DFT results

When the (0001) facet of hcp scandium (5.2 Å thick film) is calculated with LDA (remark: doubtful: it includes the strain energy of another functional's geometry), the surface energy per unit area is 1.29 J/m^2.

When the (11-20) facet of ordered HgS0.2Se0.8 [R3m, rhombohedral] (8.6 Å thick film) is calculated with r2SCAN (remark: doubtful: it includes the strain energy of another functional's geometry), the surface energy per unit area is 0.16 J/m^2.

When the (100) facet of Ge2 Ru2 Th1 [I4/mmm, tetragonal] (6.4 Å thick film) is calculated with CHGNet 0.3.0 (machine-learned potential), the surface energy per unit area is 0.99 J/m^2.

When the (001) facet of anatase-type zirconium(IV) oxide [I41/amd, tetragonal] (5.3 Å thick film) is calculated with PBEsol, the surface energy per unit area is 1.22 J/m^2. When ZrO2 (monoclinic, P21/c) is measured, the mean surface energy is 1.9 J/m² (surface enthalpy, derived from calorimetric data).

We ran MACE-MPA-0 (machine-learned potential) on the (11-20) facet of B1 Ga1 Sb2 [R3m, rhombohedral] (8.1 Å thick film) and found that its surface energy per unit area is 0.32 J/m^2.

We ran r2SCAN on the (10-10) facet of β-tantalum heminitride (4.6 Å thick film) (remark: doubtful: it includes the strain energy of another functional's geometry) and found that its surface energy per unit area is 2.91 J/m^2.

We ran r2SCAN on the (10-10) facet of Nb1 Re1 Si1 [P-62m, hexagonal] (17.8 Å thick film) (remark: doubtful: it includes the strain energy of another functional's geometry) and found that its surface energy per unit area is 2.68 J/m^2.

When the (001) surface of Ni3Al4 [C2/m] (18.6 Å film) is calculated with MEAM (force field), the surface energy per unit area is 1.86 J/m^2.

We ran PBE on the (100) facet of La1 Ni2 P2 [I4/mmm, tetragonal] (6.0 Å thick film) and found that its surface energy per unit area is 1.31 J/m^2.

We ran PET-OMat-S (machine-learned potential) on the (100) surface of TiTaSi4 [Pmma] (3.6 Å film) and found that its surface energy per unit area is 1.59 J/m^2.

We ran PBEsol on the (111) facet of B32 LiCd (3.9 Å thick film) (remark: doubtful: it includes the strain energy of another functional's geometry) and found that its surface energy per unit area is 0.58 J/m^2.

When the (100) facet of O6 Sr2 Ti1 Zr1 [I4/m, tetragonal] (8.4 Å thick film) is calculated with r2SCAN+D3(BJ) (remark: doubtful: it includes the strain energy of another functional's geometry), the surface energy per unit area is 1.46 J/m^2.

When the (001) facet of Co1 Cu5 [P2/m, monoclinic] (6.2 Å thick film) is calculated with RPBE (remark: doubtful: it includes the strain energy of another functional's geometry), the surface energy per unit area is 1.52 J/m^2.

We ran PBEsol on the (001) facet of C49-titanium disilicide (8.9 Å thick film) and found that its surface energy per unit area is 1.83 J/m^2.

When the (11-20) facet of ferroelectric lithium metatantalate (7.8 Å thick film) is calculated with vdW-DF (remark: doubtful: it includes the strain energy of another functional's geometry), the surface energy per unit area is 1.38 J/m^2.

When the (10-10) facet of N2 V1 Zr1 [R-3m, rhombohedral] (4.5 Å thick film) is calculated with PET-MAD-S 1.6 (machine-learned potential), the surface energy per unit area is 2.36 J/m^2.

We ran PET-MAD-S 1.6 (machine-learned potential) on the (001) facet of CrB-type tantalum monoboride (7.9 Å thick film) and found that its surface energy per unit area is 3.70 J/m^2.

When the (11-20) facet of C1 Nb1 Ta1 [P3m1, trigonal] (6.3 Å thick film) is calculated with PBE, the surface energy per unit area is 3.31 J/m^2.

When the (11-20) facet of ilmenite magnesium metastannate (5.3 Å thick film) is calculated with CHGNet 0.3.0 (machine-learned potential), the surface energy per unit area is 0.97 J/m^2.

We ran r2SCAN+SOC on the (001) surface of tetragonal WSi2 [I4/mmm] (11.7 Å film) (remark: doubtful: it includes the strain energy of another functional's geometry) and found that its surface energy per unit area is 2.68 J/m^2.

We ran r2SCAN on the (100) facet of Cd1 Hf4 Pd1 [C2/m, monoclinic] (17.8 Å thick film) (remark: doubtful: it includes the strain energy of another functional's geometry) and found that its surface energy per unit area is 2.87 J/m^2.

We ran PBEsol on the (010) facet of Ni3 Pd2 Pt1 Si3 [Amm2, orthorhombic] (5.2 Å thick film) and found that its surface energy per unit area is 2.00 J/m^2.

We ran PET-OMAD-S+D3(BJ) (machine-learned potential) on the (11-20) surface of Ga2Al3P2As3 [R3m] (5.9 Å film) and found that its surface energy per unit area is 1.11 J/m^2.

We ran PET-OMAD-S (machine-learned potential) on the (001) surface of CdIn2 [C2/m] (15.2 Å film) (remark: doubtful) and found that its surface energy per unit area is 0.36 J/m^2.